Computed values

r²SCAN on HSE06 geometries gives the (V_Al + Y_Al) complex in 2H-AlN (charge -2, spin 1/2, about Cs symmetry, nucleus: N with 3 Al at 1.86 Å, with the most spin) (remark: in a test radical the isotropic part was over 25% off the all-electron value) a ¹⁴N isotropic hyperfine coupling constant of 46.8 MHz and a nitrogen-14 anisotropic hyperfine parameter (A∥ − a)/2 of 35.4 MHz.
DFT-HSE06 gives the (H_i + B_N) complex in h-BN [P63/mmc, no. 194] (at the measured lattice, charge 0, spin 1/2, about Cs symmetry, nucleus: N with 3 B at 1.43 to 1.46 Å, 2.66 Å from the atom with the most spin, mean of 2 alike) a ¹⁴N isotropic hyperfine coupling constant of 2.90 MHz, a nitrogen-14 anisotropic hyperfine parameter (A∥ − a)/2 of 1.67 MHz, an e²Qq/h (¹⁴N) of 0.44 MHz, an EFG asymmetry parameter η of 0.86, a N↑ − N↓ in the atom's Voronoi cell of 0.021 electrons and an integrated s spin density inside the atomic PAW sphere of 0.001 electrons.
PBEsol on HSE06 geometries predicts that Al on Ga's site next to Ca on Ga's site in wurtzite GaN [P63mc] (charge +1, spin 1, about C1 symmetry, nucleus: N with 3 Ga at 1.96 to 1.98 Å and 1 Ca at 2.26 Å, 3.84 Å from the atom with the most spin) has a ¹⁴N isotropic hyperfine coupling constant of 5.55 MHz, a nitrogen-14 anisotropic hyperfine parameter (A∥ − a)/2 of 8.48 MHz, an e²Qq/h (¹⁴N) of 0.42 MHz and a N↑ − N↓ in the atom's Voronoi cell of 0.373 electrons.